Calculated properties

At the LDA level, Sc<sub>2</sub>InN<sub>3</sub> in C2/m, No. 12 ((001) biaxial strain, ε = -0.8%) shows a hole mass (harmonic mean over directions) of 0.456 m_e, an energy relative to the unstrained cell of 2.156 meV/atom and a mean in-plane stress, positive in tension of -3.644 GPa.
At the GGA-PBE level, MgZn7S8 in P3m1 (+1% biaxial strain in the (0001) plane) shows a hole mass (harmonic mean over directions) of 0.436 m_e, an energy relative to the unstrained cell of 1.544 meV/atom and a mean in-plane stress, positive in tension of 1.322 GPa.
At the GGA-PBE level, YScAlN<sub>3</sub> in P3m1, No. 156 shows a hole mass (harmonic mean over directions) of 0.422 m_e.
According to GGA-PBEsol, ScAlO<sub>3</sub> in C2/m, No. 12 ((001) biaxial strain, ε = +1.5%) has a hole mass (harmonic mean over directions) of 2.181 m_e, an energy relative to the unstrained cell of 4.930 meV/atom and a mean in-plane stress, positive in tension of 4.917 GPa.
According to GFN1-xTB (tight binding), β-Si<sub>3</sub>N<sub>4</sub> in P6<sub>3</sub>/m, No. 176 (+2.4% strain applied along the [1-100] axis) has a hole mass (harmonic mean over directions) of 1.742 m_e, an energy relative to the unstrained cell of 4.740 meV/atom and a uniaxial stress, positive in tension of 5.684 GPa.
According to GGA-PBE, MgZnSSe in P3m1, No. 156 has a hole mass (harmonic mean over directions) of 0.444 m_e.
According to LDA, AgLiTaNbO<sub>6</sub> in R3, No. 146 (remark: doubtful) has a hole mass (harmonic mean over directions) of 1.851 m_e.
At the GGA-PBE level, MgCd<sub>2</sub>ZnTe<sub>4</sub> in I-4, No. 82 shows a hole mass (harmonic mean over directions) of 0.223 m_e, a shear modulus (Hill average) of 14.80 GPa, a Young's modulus (Hill average) of 39.16 GPa, an elastic constant C11 of 49.09 GPa and an elastic constant C12 of 30.61 GPa.
At the GGA-PBE level, MgZnO<sub>2</sub> in Cm, No. 8 (+1.5% strain applied along the [001] axis) shows a hole mass (harmonic mean over directions) of 0.879 m_e, an energy relative to the unstrained cell of 0.997 meV/atom and a uniaxial stress, positive in tension of 1.750 GPa.
According to PBEsol+U, Ba<sub>2</sub>TiSnO<sub>6</sub> in Amm2, No. 38 (remark: doubtful) has a hole mass (harmonic mean over directions) of 1.134 m_e.
According to WC, La<sub>2</sub>ScAlO<sub>6</sub> in Pm, No. 6 (remark: doubtful) has a hole mass (harmonic mean over directions) of 1.727 m_e.
At the RPBE level, SrAl2ZrO6 in Imm2 (+1.6% biaxial strain in the (001) plane) shows a hole mass (harmonic mean over directions) of 1.317 m_e.
At the RPBE level, BaSnHfTiO<sub>6</sub> in F-43m, No. 216 shows a hole mass (harmonic mean over directions) of 0.903 m_e.
According to GGA-PBEsol, MgZn<sub>5</sub>O<sub>6</sub> in P3m1, No. 156 (-3% strain applied along the [1-100] axis) has a hole mass (harmonic mean over directions) of 0.580 m_e, an energy relative to the unstrained cell of 3.991 meV/atom and a uniaxial stress, positive in tension of -3.350 GPa.
At the LDA level, Rb2CsScF6 in I4/m (remark: doubtful) shows a hole mass (harmonic mean over directions) of 2.664 m_e.
At the GGA-PBE level, anatase HfO<sub>2</sub> shows a hole mass (harmonic mean over directions) of 1.075 m_e.